Calculations on an O atom (bonded to 1 In and 3 Zn; 3.22 Å from the defect) at an O vacancy holding two H (charge +2; as one H on metal and a hydroxyl; the missing O was bonded to 2 In and 1 Zn; nearest metals Zn at 1.9 Å, In at 2.0 Å, In at 2.0 Å, In at 3.2 Å and Zn at 3.9 Å) in a-InZnO (In:Zn = 1:2) with DFT (r2SCAN) (remark: not checked against measurements; a learned potential made the glass; without the cell's charged background, about 0.2 eV higher per unit of positive charge; with the core hole its sign may differ) yield an initial-state O 1s core-level shift (CLS) from the mean O binding energy in the defect-free film of 0.37 eV and a change in the atom's initial-state O 1s binding energy on introducing the defect of 0.21 eV.

With DFT (r2SCAN), we obtain for the N dopant at the O site of amorphous Ga-Zn-O with cation ratio Ga:Zn = 1:2 (q = -1 (N³⁻), N–Ga 1.87 Å, N–Ga 1.90 Å, N–Zn 1.98 Å, N–Zn 2.01 Å) (remark: a learned potential made the glass) an ω_max of the defect (harmonic, host fixed) of 696 cm⁻¹ and an AIM charge q(N) of that atom of -1.60 e.

Calculations on an O atom (bonded to 2 In and 1 Ga at 1.90 to 2.07 Å) in amorphous In-Ga oxide (In:Ga = 3:1) (defect-free, quenched sample 8) with LAK on r2SCAN geometries (remark: such values missed their lab check; a learned potential made the glass) yield an electric quadrupole coupling constant C_Q of the O-17 nucleus of 4.13 MHz.

With r2SCAN+rVV10, we obtain for TiO₂-terminated tetragonal SrTiO₃(001), initially bare, with 9.9 O per nm² each replaced by 2 F (1.21 nm² surface cell) (remark: a rebuilt layer, which a real surface needn't reach; from a provisional projection; the slab may be too thin) an ICOHP_avg,before of retained Sr–O back bonds for surface Sr that ends up bonded to 4 added F of -0.51 eV and a mean ICOHP of remaining strontium–oxygen back bonds after the modification at surface Sr attached to 4 added F of -0.44 eV.

Calculations on a C atom (in C5H2F6O2; bonded to 3 F and C; one of 2 alike) of reacted hexafluoroacetylacetone (enol) (inserted into a surface Ge-Si bond) on Si₀.₅Ge₀.₅(100) passivated with OH on the Si end and H on the Ge end of every dimer, switching sides from one dimer to the next in the row (surface concentration Γ = 0.82 nm⁻²) with HSE06 ΔSCF on r2SCAN+rVV10 geometries (remark: not checked against measurements; one random arrangement of the alloy; other products may be lower; less sure, as electrons probably drifted into a level that the hole pulls down) yield a C 1s BE shift relative to the free Hhfac molecule (C bonded to 3 F and C), 2-atom average of -2.32 eV.

Calculations on Os diffusion by exchange with a vacancy in Mo-Al compound Mo₃Al (space group Pm3̄n, cubic) (replacing molybdenum, with a molybdenum-site vacancy as its partner) with optB86b-vdW on r2SCAN geometries (remark: the same calculation in r2SCAN missed its lab check; an upper bound) yield an activation energy for diffusion with a frozen-in vacancy concentration of 3.00 eV.

Calculations on Fe on Ga's site next to Zn on Ga's site in β-Ga2O3 (space group C2/m) (charge +1, spin 3/2, on the Ga site with 4 O at a mean 1.84 Å and the Ga site with 6 O at a mean 2.00 Å, about C1 symmetry, nucleus: O with 1 Fe at 1.90 Å and 3 Ga at 1.92 to 2.17 Å, 1.9 Å from the atom with the most spin) with DD-PBE0 on HSE06 geometries (remark: the ground state is unsure) yield a ¹⁷O isotropic hyperfine coupling constant of -2.17 MHz, an anisotropic part b of the ¹⁷O hyperfine interaction (A∥ = a_iso + 2b) of 5.24 MHz, a quadrupolar coupling constant χ of oxygen-17 of -5.54 MHz and a ∫(ρ↑ − ρ↓) dV over the atom's Voronoi cell of -0.078 electrons.

Calculations on a defect pair of a vanadium dopant on a Si site and a Si monovacancy in 4H-carborundum (space group P6₃mc, hexagonal) (on a hexagonal Si lattice site and a quasi-cubic Si lattice site, respectively, total spin moment 1 μB in the 0 charge state and 2 μB in the -1 charge state) with hybrid DFT (HSE06) (remark: the same atoms are lower as another defect; the spin is unsure; may be a broken-symmetry spin state; such barriers missed their lab check, and real ones can be far lower) yield a Marcus barrier for electron capture in charge state 0 of 1.65 eV, a classical h⁺ capture barrier (CCD curve crossing, q_initial = -1) of 1.67 eV and a Marcus hole-capture barrier, q = -1 of 1.56 eV.

With DFT (r2SCAN), we obtain for substitutional Si on the Hf site near the interface of orthorhombic Hf₀.₅Zr₀.₅O₂(100) on amorphous SiO₂ (4.5 Å into orthorhombic Hf₀.₅Zr₀.₅O₂ from interface 1, site bonded to 7 O) (remark: one site in one model; shallow levels aren't counted) a stable charge state (EF at VBM of orthorhombic Hf₀.₅Zr₀.₅O₂) of 0.00 e and a favoured charge state with the Fermi level at the conduction band edge of orthorhombic Hf₀.₅Zr₀.₅O₂ of -2 e.

With harmonic transition-state theory on optB88-vdW//rev-vdW-DF2, we obtain for the reaction CH3CH2I* → C2H5* + I* on Mo(110) precovered with 2.3 acac per nm² (1.75 nm² cell, acac: acetylacetonate) (remark: the same calculation in rev-vdW-DF2 missed its lab check on clean surfaces' barriers; the layer rearranges into a higher form than its reference, and a lower one may exist; the layer has a lower arrangement that the search missed) a log10 of the reverse reaction rate per site in s⁻¹ at unit coverages and 300 °C of -8.2.

With harmonic transition-state theory on r2SCAN+rVV10//rev-vdW-DF2, we obtain for Si₃H₈* → SiH₃SiHSiH₃* + H* on Ni-precovered, Si-terminated NiSi₂(111) (15.6 Ni/nm²) (surface cell area 1.15 nm²) (remark: the same calculation in rev-vdW-DF2 missed its lab check on clean surfaces' barriers; the barrier may be far too high, as the path may not begin at the reactant's lowest pose) a log10 γ at 300 °C, γ = reaction probability per gas-surface collision of 0.0.

Calculations on the reaction C-C + HBr → C-Br + H-C of one molecule with one C-C bond in hydrogenated amorphous carbon (a-C:H) with 36% H (modelled as C96H54) (at one 1.58 Å bond picked for a low transition state, with the attacked C bonded to 4 C, and the leaving C to 1 H and 2 C at angles of 110° and 125° to the bond) with r2SCAN+rVV10 (remark: not checked against measurements; the glass is a bond-switching model; the molecule is no longer intact at the start) yield an energy of the pre-reaction complex relative to the gas-phase molecule and the bare glass of -1.55 eV.